Computed values

| Crystal | Symmetry | Theory | Result |
|---|---|---|---|
| monoclinic CaCeCuS$_{4}$ | No. 11 | r2SCAN meta-GGA | absolute value of the nuclear quadrupole coupling constant of copper 22.6 MHz; highest pure quadrupole resonance frequency of copper 12.7 MHz |
| monoclinic SrCoNpO$_{5}$ | No. 15 | r2SCAN+U | absolute value of the nuclear quadrupole coupling constant of cobalt 31.8 MHz; highest pure quadrupole resonance frequency of cobalt 6.80 MHz |
| monoclinic Tl$_{3}$Bi$_{2}$InSe$_{6}$ | No. 12 | r2SCAN+rVV10 | absolute value of the nuclear quadrupole coupling constant of indium 33.9 MHz; highest pure quadrupole resonance frequency of indium 5.59 MHz |
| orthorhombic ZrGaAl | No. 62 | r2SCAN meta-GGA | absolute value of the nuclear quadrupole coupling constant of gallium 26.3 MHz; highest pure quadrupole resonance frequency of gallium 13.2 MHz; zz component of the Al electric-field-gradient tensor in its principal axis system 1.34 ×10²¹ V/m²; (V$_{xx}$ − V$_{yy}$)/V$_{zz}$ at the Al site 0.37; absolute value of the nuclear quadrupole coupling constant of aluminum 4.74 MHz; highest pure quadrupole resonance frequency of aluminum 1.39 MHz |
| orthorhombic Cs$_{2}$LiCuH$_{4}$ | No. 70 | r2SCAN meta-GGA | absolute value of the nuclear quadrupole coupling constant of lithium 0.253 MHz; highest pure quadrupole resonance frequency of lithium 0.127 MHz; zz component of the Cu electric-field-gradient tensor in its principal axis system -1.46 ×10²¹ V/m²; (V$_{xx}$ − V$_{yy}$)/V$_{zz}$ at the Cu site 0.37; absolute value of the nuclear quadrupole coupling constant of copper 7.78 MHz; highest pure quadrupole resonance frequency of copper 3.98 MHz |
| monoclinic Fe$_{2}$SnSb$_{2}$ | No. 15 | r2SCAN meta-GGA | absolute value of the nuclear quadrupole coupling constant of antimony 298 MHz; highest pure quadrupole resonance frequency of antimony 88.6 MHz |
| Li2BaGeTe4 | I-42m | r2SCAN+rVV10 | absolute value of the nuclear quadrupole coupling constant of barium 8.35 MHz; highest pure quadrupole resonance frequency of barium 4.17 MHz; zz component of the Ge electric-field-gradient tensor in its principal axis system 0.67 ×10²¹ V/m²; (V$_{xx}$ − V$_{yy}$)/V$_{zz}$ at the Ge site 0.00; absolute value of the nuclear quadrupole coupling constant of germanium 3.17 MHz; highest pure quadrupole resonance frequency of germanium 0.529 MHz |
| trigonal KBaVF$_{6}$ | No. 156 | r2SCAN+U | absolute value of the nuclear quadrupole coupling constant of barium 20.4 MHz; highest pure quadrupole resonance frequency of barium 10.2 MHz; zz component of the V electric-field-gradient tensor in its principal axis system 9.30 ×10²¹ V/m²; (V$_{xx}$ − V$_{yy}$)/V$_{zz}$ at the V site 0.00; absolute value of the nuclear quadrupole coupling constant of vanadium 11.7 MHz; highest pure quadrupole resonance frequency of vanadium 2.51 MHz |